HISS run on an N vacancy near the interface of pseudomorphic Al0.25Ga0.75N on GaN(0001), 1.0 Å into the Al0.25Ga0.75N from interface 1, the Ga face, (0001), of GaN against Al0.25Ga0.75N (remark: one site in one model; shallow levels aren't counted) finished: equilibrium trap charge state with the Fermi level at Ev of GaN = 3 e, stable charge state for the Fermi level at the GaN conduction band minimum = -1 e
HISS run on an O vacancy with added 2 H near the interface of Al2O3 on GaN(0001), 4.8 Å into the amorphous Al2O3 from interface 1, the Ga face, (0001), of GaN against Al2O3 (remark: one site in one model; shallow levels aren't counted; the passivant doesn't stay bonded at the defect; a nearby site is lower; a lower state of another sort isn't counted) finished: equilibrium trap charge state with the Fermi level at Ev of GaN = 4 e, stable charge state for the Fermi level at the GaN conduction band minimum = 0.00 e
r²SCAN run on Ga DB (N_3 back-bonds) with added S, Si3N4 on polar GaN, near-interface, 0.6 Å deep in GaN, interface 1, Ga-face (0001) GaN/Si3N4 (remark: one site in one model; shallow levels aren't counted; a lower structure may be missing; the passivant also bonds to other atoms; its rebonding leaves an atom further out short of a bond) finished: equilibrium trap charge state with the Fermi level at Ev of GaN = 2 e, stable charge state for the Fermi level at the GaN conduction band minimum = -1 e
r²SCAN run on oxygen vacancy (V_O) in the vicinity of the SiO2/GaN(1-100) interface, a-SiO2 side, 2.3 Å from interface 1, site with 2 Si nearest neighbors (remark: one site in one model; shallow levels aren't counted) finished: equilibrium trap charge state with the Fermi level at Ev of GaN = 2 e, stable charge state for the Fermi level at the GaN conduction band minimum = 0.00 e
HSE run on H-decorated V_O near the interface between HfO2 and GaN(0001), 0.8 Å into amorphous HfO2 from interface 1 (Ga face, (0001), of GaN) (remark: one site in one model; shallow levels aren't counted; the passivant doesn't stay bonded at the defect; includes a wider rearrangement of the stack) finished: equilibrium trap charge state with the Fermi level at Ev of GaN = 3 e, stable charge state for the Fermi level at the GaN conduction band minimum = 1 e